First-principles data

C substituting for O in ilmenite-type ZnTiO3 in R-3 (1 in 24) was studied in DFT-PBEsol, where its cell spin magnetic moment equals 2 μ_B and its largest local magnetic moment (spin contribution) equals 0.894 μ_B. Within DFT-PBEsol, the (001) surface of AuSnSb in P213 (13.3 Å film) (remark: doubtful) is found to have a density of states N(E) averaged over approximately E$_F$ ± 0.2 eV of 0.347 states/eV per atom. Within rVV10, a neutral Zr vacancy (site 1 of 2) in Hf2Zr2TiSe10 in P3m1 (45-atom cell) is found to have a density of states N(E) averaged over approximately E$_F$ ± 0.4 eV of 0.387 states/eV per atom. Within r²SCAN+SOC, La$_3$Cu(110) surface in P4/mmm (5.1 Å film) is found to have a surface energy γ of 0.71 J/m². Within DFT-PBEsol, the (100) surface of Cs2PdS2 in Cmc21 (7.4 Å film) is found to have an electron affinity χ of 1.85 eV. Mg$_3$RhCu$_2$(110) surface in P4/mmm (6.6 Å film) was studied in PET-OMAD-S (machine-learned potential), where its surface energy γ equals 1.25 J/m². Within DFT-HSE06, Cu$_6$MnWSe$_8$ in P$\bar{4}$m2 is found to have a calculated largest spacing between adjacent energy levels near the Fermi level of 0.233 eV, a calculated energy of the lowest unoccupied state relative to the highest occupied state of 0.000 eV and a largest local magnetic moment (spin contribution) of 3.906 μ_B. Within rev-vdW-DF2, Ta$_3$W$_2$Mo$_2$(100) surface in P$\bar{1}$ (8.1 Å film) is found to have a work function φ of 4.28 eV. Within EAM (force field), Pd$_2$Au$_7$ in P$\bar{3}$1m is found to have an elastic constant C$_{44}$ of 28.11 GPa, an isotropic Poisson ratio (VRH) of 0.413, a longitudinal sound velocity v$_l$ (polycrystalline) of 3.472 km/s, a transverse sound velocity v$_t$ of the polycrystalline aggregate of 1.339 km/s and a Debye temperature from elastic constants of 177.7 K. The (010) surface of CoMnS3 in P21/m (9.8 Å film) was studied in DFT-PBEsol (remark: doubtful), where its density of states N(E) averaged over approximately E$_F$ ± 0.2 eV equals 0.597 states/eV per atom, its spin polarization near the Fermi level equals -7.91 % and its largest local magnetic moment (spin contribution) equals 2.066 μ_B. A Sc-on-Cd substitution in monteponite (cadmium(II) oxide) (1 in 16) was studied in WC, where its density of states N(E) averaged over approximately E$_F$ ± 0.4 eV equals 0.042 states/eV per atom. Ba2MnO4 in I4/mmm was studied in DFT-PBEsol (remark: not the ground state), where its volume per atom equals 14.2 Å^3/atom. Ca$_5$MgTe$_5$S in Cm was studied in DFT-HSE06 (remark: doubtful: it includes the strain energy of another functional's geometry), where its formation energy equals -1.72 eV/atom. Hf2Ta2TeS3Se4 in Cm was studied in r²SCAN+D3(BJ), where its formation energy equals -1.25 eV/atom. Within MACE-MPA-0+D3(BJ) (machine-learned potential), Li$_4$Sn$_2$SO$_5$ in Cm is found to have a transverse sound velocity v$_t$ of the polycrystalline aggregate of 2.502 km/s and a Debye temperature from elastic constants of 352.0 K. The (101) surface of Ti5ZnSb2 in I4/mcm (11.4 Å film) was studied in MACE-MPA-0 (machine-learned potential), where its surface energy γ equals 1.40 J/m². Mg$_3$ZnGe$_2$Si$_2$O$_{12}$ in P1 was studied in vdW-DF-C09 (remark: doubtful: it includes the strain energy of another functional's geometry), where its formation energy equals -2.54 eV/atom. Within DFT-HSE06, the (010) surface of BaCu2Ga5 in Immm (10.6 Å film) is found to have a density of states N(E) averaged over approximately E$_F$ ± 0.2 eV of 0.269 states/eV per atom. Within TPSS, Pb substituting for Sn (next to 4 Ag, 1 Au, 2 Cu and 3 Sn) in AuAg4CuSn4 in Pm (12.5% Pb) is found to have a density of states N(E) averaged over approximately E$_F$ ± 0.4 eV of 0.341 states/eV per atom. A Ta-on-W substitution (next to 6 Ti and 8 W) in Ti$_2$W$_5$ in R$\bar{3}$m (5% Ta) was studied in DFT-HSE06, where its density of states N(E) averaged over approximately E$_F$ ± 0.4 eV equals 0.698 states/eV per atom. A sheet of In2S3 was studied in DFT-r2SCAN, where its lattice parameter a equals 3.943 angstrom, its lattice constant b equals 6.418 angstrom and its vertical distance between the top and bottom atoms equals 7.109 angstrom. Within DFT-r2SCAN, a Nb-on-Al substitution (site 3 of 3) in aluminum tetraoxycarbide (Al$_4$CO$_4$) in Cmc2$_1$ (4.17% Nb) (remark: doubtful: differences from other cells or methods may come from unequal k-meshes, smearings or other settings) is found to have a largest local magnetic moment (spin contribution) of 0.880 μ_B. Within DFT-PBEsol, In$_2$Al$_2$PAs$_3$(11$\bar{2}$0) surface in P3m1 (8.2 Å film) is found to have a surface energy γ of 0.54 J/m². Within DFT-HSE06, CoPt$_5$(101) surface in P4/mmm (10.6 Å film) (remark: doubtful: it includes the strain energy of another functional's geometry) is found to have a surface energy γ of 1.85 J/m².